Computed values

We ran DFT (PBEsol) on the band of the Si-O stretch of OH bonded to Si (mixed with the bend of OH bonded to Si; motion of the slab's own bonds; 5 modes per cell) at the reacting site before the step O-H* + GaMe3 → O-GaMe2* + CH4 on hydroxylated α-cristobalite SiO2(101) (single silanols, 4.9 OH/nm²) (cell area 1.6 nm²) (remark: not checked against measurements) and found that its absolute IR intensity A per cell (E-field perpendicular to the surface) is 300 km/mol.